Task: estimate the DFT (r2SCAN) result for Rb3(CO3)F in No. 167.
Answer: bulk modulus 29 GPa

Task: estimate the DFT (r2SCAN) result for the PrNiSi2 (001) surface in No. 63 (NM calculation).
Answer: surface energy 1.40 J/m2

Q: What does r2SCAN+rVV10 give for ScZr2Bi in No. 82?
A: The mean surface energy of the equilibrium shape is 1.346 J/m², the share of the equilibrium shape on its main form of face is 36 %, the flatness of the equilibrium shape is 1, the elongation of the equilibrium shape is 1.06, the sphericity of the equilibrium shape is 0.95 and the formation energy of a 5 nm particle is -0.148 eV per atom.

Task: estimate the DFT (r2SCAN) result for Mg2TiIr3 in Cmmm.
Answer: formation energy -0.71 eV/atom